First-principles data

compound, case, functional, remark, vacuum-referenced highest occupied eigenvalue of the slab prior to the step [eV], "slab conduction band minimum (CBM) including surface states, relative to vacuum, before reaction [eV]", outward dipole moment of the cell at the TS relative to the unreacted surface [e Å]
amorphous SiO2 with 4.1 OH per nm², "etch step (*O)2SiF2 + MeOH(g) → (*O)SiF2(OCH3) + *OH (MeOH breaking the Si-O back bond; once the site has reacted with 1 HF), at the Si that starts bonded to F at 1.57, F at 1.58, O at 1.59 and O at 1.61 Å, whose 1.61 Å bond breaks, 1.45 nm² cell", r²SCAN+rVV10, "one patch of a glass that a learned potential made; one site of one small amorphous model; the surface is metastable, as it has a lower form", -8.03, -1.70, 0.11